DFT results

## Hg5S4Te in #119, under biaxial strain of +3% in the (100) plane
r2SCAN meta-GGA results
total energy per atom referenced to zero strain: 11.74 meV per atom
average of the two in-plane principal stresses (tension taken as positive): 2.306 GPa